DFT results

[GW (G0W0@r2SCAN)] AlGaInAs3 in P3m1, no. 156: theoretical energy band gap = 1.08 eV
[DFT (PBEsol)] YSiO in R-3m: theoretical energy band gap = 0.54 eV
[r2SCAN meta-GGA] Y2CuS2Te2O14 in P-1: theoretical energy band gap = 1.49 eV
[r2SCAN meta-GGA] Zr6TeSe5 in P-62m: theoretical energy band gap = 0.00 eV
[r2SCAN-L] Ga2Zn2Pt2Sc(0001) in R-3m, no. 166, slab thickness = 13.8 Å: theoretical energy band gap = 0.00 eV
[HSE12s] Ti2BN in Cmcm, (100) surface, 4.7 Å film: theoretical energy band gap = 0.00 eV
[HSE12s] beta-sodium azide(10-10), slab thickness = 6.3 Å: theoretical energy band gap = 3.68 eV
[WC] GaIn2PSb2(11-20) in P3m1, no. 156, slab thickness = 4.4 Å: theoretical energy band gap = 1.38 eV
[PBEsol+SOC] NiMnSe2 in P-3m1, no. 164 (remark: doubtful): theoretical energy band gap = 0.00 eV
[HSEsol] CdZnO2 in Pna21, (010) surface, 6.9 Å film: theoretical energy band gap = 2.23 eV
[B3PW91] SiC3O8 in C2: theoretical energy band gap = 9.39 eV
[HSE06 hybrid DFT] InCu2Mn in Fm-3m, no. 225: theoretical energy band gap = 0.00 eV